{"formula": "AsMgPSi", "sg": "No. 24", "xc": "MN12-SX", "theoretical band gap Eg [eV]": 2.0}
{"formula": "Rb3S2Se2Ta", "sg": "No. 42", "xc": "PET-OMat-S (machine-learned potential)", "formation energy from the elements [eV/atom]": -1.2}
{"formula": "AgAuK2Te2", "sg": "No. 187", "xc": "BEEF-vdW", "remark": "doubtful: it includes the strain energy of another functional's geometry", "formation energy from the elements [eV/atom]": -0.7}
{"formula": "ScAg4", "sg": "I4/m", "case": "(110) surface, 4.6 Å film", "xc": "SevenNet-0 (machine-learned potential)", "surface energy per unit area [J m-2]": 1.1}
{"formula": "Ir3Zn7", "sg": "No. 2", "xc": "vdW-DF-cx", "electronic DOS in a window of about ±0.4 eV centered on the Fermi energy [states/eV per atom]": 0.314}
{"formula": "AlSiTa4", "sg": "No. 97", "case": "Ta-site Mo, on 1 of 16 sublattice sites", "xc": "HSE06 hybrid DFT", "substitutional energy [eV]": 0.6}
{"formula": "FrLuS2", "sg": "No. 166", "xc": "r2SCAN meta-GGA", "bulk modulus B [GPa]": 47}
{"formula": "Ir3Sc4", "sg": "No. 166", "case": "Sc-site La (7-fold site), on 1 of 16 sublattice sites", "xc": "SG4", "electronic DOS in a window of about ±0.4 eV centered on the Fermi energy [states/eV per atom]": 0.486}
{"formula": "Y6AlSb2", "sg": "P-62m", "case": "(10-10) surface, 14.1 Å film", "xc": "GGA-PBEsol", "surface energy per unit area [J m-2]": 1.0}
{"formula": "CdCu2S3SiTe", "sg": "No. 8", "xc": "HSE06 hybrid DFT", "theoretical largest Eg near the Fermi energy [eV]": 1.725, "theoretical E_gap (HOMO-LUMO) [eV]": 1.725}
{"formula": "GaS", "sg": "R-3m", "case": "Ti substituting for Ga, 25% Ti", "xc": "optB86b-vdW", "remark": "doubtful", "net μ_spin per cell [μB]": 0.000, "maximum local spin moment [μB]": 0.000}
{"formula": "La2AuIn8", "sg": "P4/mmm", "xc": "r2SCAN meta-GGA", "cell parameter a [Å]": 4.823, "c-axis length [Å]": 12.37}
{"formula": "Li2Na2O4Pt", "sg": "No. 8", "xc": "r²SCAN+rVV10", "formation energy from the elements [eV/atom]": -1.4}
{"formula": "CaGaIrSn(110)", "sg": "No. 36", "case": "11.8 Å thick", "xc": "SCAN+rVV10", "remark": "doubtful", "electronic DOS in a window of about ±0.2 eV centered on the Fermi energy [states/eV per atom]": 0.419}
{"formula": "BLa2Pd4Pt2", "sg": "No. 139", "case": "Pt-site Zn, on 1 of 8 sublattice sites", "xc": "r2SCAN meta-GGA", "electronic DOS in a window of about ±0.4 eV centered on the Fermi energy [states/eV per atom]": 0.335}
{"formula": "Y2Pt3AuAl4", "sg": "P-4m2", "case": "neutral Al vacancy (site 1 of 3), 30-atom cell", "xc": "r2SCAN meta-GGA", "electronic DOS in a window of about ±0.4 eV centered on the Fermi energy [states/eV per atom]": 0.540}
{"formula": "MgGeO3", "case": "(110) film, about 8 Å thick, with S for the outermost O", "xc": "HSE06 hybrid DFT", "theoretical band gap Eg [eV]": 1.8}
{"formula": "AgAl4Co6Rh5", "sg": "No. 8", "xc": "HSE06 hybrid DFT", "remark": "doubtful: it includes the strain energy of another functional's geometry", "excess enthalpy over a mechanical mixture of Pm Rh3Co3Al2 and Pm Ag3Co3Al2 [meV atom⁻¹]": 28.20}
{"formula": "titanite-type CaGe2O5", "sg": "No. 15", "xc": "r²SCANh", "theoretical largest Eg near the Fermi energy [eV]": 4.276, "theoretical E_gap (HOMO-LUMO) [eV]": 4.276}
{"formula": "Ag4Zr", "case": "slab cut parallel to the (110) plane, thickness ≈ 14 Å, indexed as {210} in the underlying cubic cell, Zn substituted for the outermost Ag", "xc": "HSE06 hybrid DFT", "theoretical band gap Eg [eV]": 0.0}
{"formula": "COTi4", "sg": "No. 109", "xc": "SOGGA", "remark": "doubtful: it includes the strain energy of another functional's geometry", "formation energy from the elements [eV/atom]": -1.3}
{"formula": "CuTe2Ti6(10-10)", "sg": "No. 189", "case": "6.1 Å thick", "xc": "GGA-PBEsol", "electronic DOS in a window of about ±0.2 eV centered on the Fermi energy [states/eV per atom]": 1.776}
{"formula": "Te6Zr5", "sg": "No. 164", "xc": "GGA-PBEsol", "electronic DOS in a window of about ±0.4 eV centered on the Fermi energy [states/eV per atom]": 0.588}
{"formula": "Br6GePb2", "sg": "No. 162", "xc": "vdW-DF2", "cell volume per atom [Å3/atom]": 37}